Simulation summary

At the r2SCAN level, a neutral missing I atom (v_I) (2-fold site) in Zn3PBrI2 [No. 6] (28-atom cell, chemical potentials of the pure elements) shows a formation enthalpy of 3.1 eV.

According to r2SCAN+SOC, neutral Nb on the Pd site (Nb_Pd) in PdPtRhNb [No. 119] (32-atom cell, chemical potentials of the pure elements) has a formation enthalpy of -0.2 eV.